Calculated properties

compound, system, theory, remark, stable charge with the Fermi level at the VBM of amorphous InGaZnO4 [e], stable charge with the Fermi level at the CBM of amorphous InGaZnO4 [e]
Ga vacancy with added 3 H near the interface of amorphous SiO2 on amorphous InGaZnO4 (model 2), 2.4 Å into the amorphous InGaZnO4 from interface 1, HISS, one site in one model; shallow levels aren't counted; includes a wider rearrangement of the stack, 4, 0.00